Crystal	Space group	System	Theory	Remark	Result
GeSi₇O₁₆	P3₁21	-	DFT-HSE06	-	computed band gap Eg 7.24 eV
CuBiOSe	P4/nmm	-	the study of doping limits (r²SCAN, against HSE06's band edges)	-	n-type dopability limit below the conduction-band minimum (CBM) 0.48 eV
Zn₃Te₂S	Cc	-	the study of doping limits (r²SCAN+rVV10, against HSE06's band edges)	-	n-type dopability limit below the conduction-band minimum (CBM) 0.353 eV; p-type doping limit relative to the valence band maximum -0.51 eV
In₅Gd₃O₁₂	Ia-3d	-	DFT-r2SCAN	-	modulus of rigidity 57 GPa; Young's modulus 150 GPa
Zr₃O₃N₂	Cmcm	-	derived from a search for surface states (r²SCAN)	may differ on a face or cut of like energy	surface-to-bulk band gap ratio (semilocal DFT) 93 %
Co₄FePr	P-6m2	-	DFT-r2SCAN	-	cell volume per atom 14.7 Å3/atom
Tl2CdSnS4	I-42m	(110) surface	r²SCAN+rVV10	-	IP 4.84 eV
(10-11)-oriented Ir₃RuHo₂ surface	P6₃/mmc	-	DFT-r2SCAN	-	surface energy σ 2.16 J/m^2
AuBi₅Ag₁₈Se₁₈	P1	-	DFT-HSE06	-	computed band gap Eg 0.56 eV
Mg4Te3S	P-43m	-	r²SCAN+rVV10	-	volumetric mass density 3.51 g/cm3; decomposition energy (negative if stable) 48 meV atom⁻¹; atomization energy per atom 3.38 eV atom⁻¹
(0001)-oriented IrCo surface	P-6m2	-	DFT-r2SCAN	-	DFT-r2SCAN adsorption energy of atomic oxygen -0.79 eV; DFT-r2SCAN CO adsorption energy -1.91 eV; r2SCAN adsorption energy of O relative to that of CO 1.114 eV
Al₃Y₅C₄	C2/m	-	DFT-r2SCAN	-	net spin moment 0.00 μB/atom